DFT results

## silicon (100) surface in the 2×1 reconstruction with one hydrogen atom bonded to each dimer atom, Sb atom (in Cl2Sb; bonded to 2 Cl, and to Si of the surface) of the adsorbed product of the step Si-H* + SbCl3 → Si-SbCl2* + HCl, coverage 0.85 × 10¹⁴ cm⁻²
r2SCAN ΔSCF on r2SCAN+rVV10 geometries results
remark: its lab check passed, but had no case like this; its calibration, in a metal, may not carry over; the product may have lower forms; less sure, as electrons probably drifted into a level that the hole pulls down
core-level Sb 3d5/2 binding energy (from the vacuum level of the adsorbate-free surface, calibrated to one measured line): 534.63 eV

## ZrSiO4 (space group I4_1/amd), N substitutional on O, charge +3, spin 1, about C1 symmetry, nucleus: N with 1 O at 1.29 Å and 2 Zr at 2.54 to 2.89 Å, part of the defect and with the most spin
DFT-HSE06 results
remark: this charge is never the stable one; a lower, rearranged state exists
isotropic ¹⁴N hyperfine coupling a: 29.7 MHz
axial ¹⁴N hyperfine coupling b (A∥ = a + 2b): -21.8 MHz
quadrupole coupling eQVzz/h of ¹⁴N: 2.41 MHz
field-gradient asymmetry η: 0.48
net spin on the atom (in its Voronoi cell): 1.504 electrons
net s spin on the atom (in its PAW sphere): 0.040 electrons

## bare Ge(100), with buckled dimers (p(2×2)), reaction SiH3(NiPr2) → SiH3* + NiPr2* (dissociative adsorption), 1.28 nm² cell
r2SCAN+rVV10 results
length of the new Si-Ge bond in the product: 2.37 Å
length of the new N-Ge bond in the product: 1.86 Å

## cristobalite-like GeSe2 (space group I-42d), Ni interstitial defect
r2SCAN+rVV10 results
remark: a lower state may be missing
unpaired electrons (charge +2): 2
unpaired electrons (charge +1): 1
unpaired electrons (charge 0): 0.0
unpaired electrons (charge -1): 1
local moment on the Ni atom (charge +2, in its PAW sphere): 1.35 μB
local moment on the Ni atom (charge +1, in its PAW sphere): 0.85 μB